First-principles data

α-cristobalite SiO2(101) slab with single (Q3) silanols at a coverage of 4.9 nm⁻², C atom (in C6H16NSi; bonded to 3 H and C; one of 2 alike) of the adsorbed product of the step O-H* + SiMe3(NEt2) → O-SiMe2(NEt2)* + CH4, adsorbate coverage of 0.61 per nm² / PBEsol ΔSCF on r2SCAN+rVV10 geometries (remark: not checked against measurements; the product may have lower forms) / core-level C 1s binding-energy shift (relative to C bonded to 3 H and C in gaseous SiMe3(NEt2)): 0.08 eV